Simulation summary

WC gives the (100) surface of Ta2NbGa2 (P4/mbm) (6.8 Å film) a work function of 4.10 eV. PET-OMat-S (machine-learned potential) predicts that Ba2SrFeO6 (I4/m) has a volume of 15.5 Å³/atom. HSE06 gives Na3Fe3Se6H2O22 (P1) (close pair) (remark: doubtful) a computed widest gap near the Fermi level of 1.115 eV. r²SCAN gives a Sn-for-Ga substitution (Sn_{Ga}) (12-fold site) in AgGa6 (P4/mmm) (1 in 24) a density of states within about 0.4 eV of the Fermi level of 0.354 states/eV per atom. r2SCAN+rVV10 predicts that the (10-10) surface of CoPt2Ni3 (P-3m1) (9.1 Å film) has a work function of 4.99 eV. PBEsol predicts that the (010) surface of Sc6Au5Ga (Cmmm) (21.4 Å film) (remark: doubtful) has a density of states within about 0.2 eV of the Fermi level of 0.736 states/eV per atom. r²SCAN gives Cd substituting for Ti in MoSi2-type Ti2Pd (I4/mmm) (1 in 18) a substitution energy of 0.91 eV. MS1 gives the (11-20) surface of MgZn3S3Se (P3m1) (3.9 Å film) an ionization potential of 6.36 eV. PBEsol gives the (010) surface of InGa3N3As (Cm) (3.5 Å film) an electron affinity of 3.46 eV. r²SCAN gives the (001) surface of SrRh2As2 (P21/c) (4.2 Å film) a mean distance to the nearest neighbour of 2.538 Å, a distance between the film's outermost nuclei of 3.228 Å and a shortest distance between two atoms of 2.346 Å. HSE06 gives Bi substituting for Cd (site 4 of 5) in Cd5HgTe6 (P1) (1 in 10) a computed gap between filled and empty levels of 0.000 eV. HSE06 gives Bi2Si3O9 (P6_3/m) a computed widest gap near the Fermi level of 5.035 eV and a computed gap between filled and empty levels of 5.035 eV. PBEsol gives a substitutional Mo atom (Mo_{Ir}) in face-centered cubic iridium (1 in 27) a density of states within about 0.4 eV of the Fermi level of 0.809 states/eV per atom. r²SCAN predicts that the (110) surface of Sc4TiSb5 (I4/mmm) (11.5 Å film) has a density of states within about 0.2 eV of the Fermi level of 0.377 states/eV per atom. PBEsol gives Ti8N3O2 (C2/m) a computed band gap of 0.00 eV. HSE06 predicts that the (100) surface of MgLaGa2Al (I-4m2) (4.3 Å film) (remark: doubtful: it includes the strain energy of another functional's geometry) has a surface energy of 1.06 J/m2. PBEsol predicts that the (010) surface of disodium peroxide (Immm) (12.1 Å film) has an electron affinity of 2.35 eV. r²SCAN gives Pt2CuZn (I4/mmm) a formation energy of -0.42 eV/atom. HSE06 predicts that SrGe2I6 (C2/m) has a computed band gap of 2.95 eV. r2SCAN+SOC gives a Ga-for-Al substitution (Ga_{Al}) (13-fold site) in Ti6Pt7Al16 (Fm-3m) (1 in 16) a substitution energy of 0.64 eV. LDA predicts that Pb2TeS (Pmmm) has a volume of 28.3 Å³/atom. HSE06 gives a Si-for-Ga substitution (Si_{Ga}) (next to 1 Ga, 1 S and 2 Te) in a sheet of Ga2TeS (1 in 16) (remark: doubtful: it includes the strain energy of another functional's geometry) a substitution energy of 1.95 eV. MACE-MPA-0 (machine-learned potential) predicts that the (100) surface of SrMgZn (P4/nmm) (9.0 Å film) has a surface energy of 0.58 J/m2. HSE06 gives the (110) surface of MgIr2In (Fm-3m) (6.7 Å film) (remark: doubtful: it includes the strain energy of another functional's geometry) a surface energy of 1.87 J/m2. r2SCAN+D3(BJ) predicts that the (001) surface of Sr2Sn (Pnma) (20.0 Å film) has a computed band gap of 0.32 eV. HSE03 predicts that Fe substituting for Pt (12-fold site) in TiPt2CuAl2 (P2/m) (1 in 12) has a density of states within about 0.4 eV of the Fermi level of 0.310 states/eV per atom, a spin polarisation near the Fermi level of -5.15 % and a largest spin moment on one atom of 3.338 μB. MACE-MPA-0 (machine-learned potential) gives the (100) surface of CaWO4 (I41/amd) (3.7 Å film) a surface energy of 0.41 J/m2. PBEsol gives Sc6Al2O (Fm-3m) a volume of 18.6 Å³/atom. PBEsol predicts that the (110) surface of PdNi2Zn3 (P4/mmm) (3.9 Å film) has a surface energy of 1.71 J/m2. HSE06 predicts that KMgSbBr5Cl (P1) has a computed band gap of 3.83 eV. HSE06 predicts that Nb substituting for Ti (site 1 of 2) in D024 TiPd3 (P63/mmc) (1 in 12) (remark: doubtful: it includes the strain energy of another functional's geometry) has a substitution energy of 1.12 eV. HSE06 predicts that the (10-10) surface of Mg3RhCu2 (P-3m1) (15.2 Å film) has a density of states within about 0.2 eV of the Fermi level of 0.323 states/eV per atom.